DFT results

| Crystal | Symmetry | Functional | Remark | Energy of mixing from Pb4SnS4Se and Pb4SnS4Te in the I4mm structure [meV/atom] |
|---|---|---|---|---|
| ordered Pb4SnS4Te0.5Se0.5 | Amm2 | WC | doubtful: it includes the strain energy of another functional's geometry | 8.052 |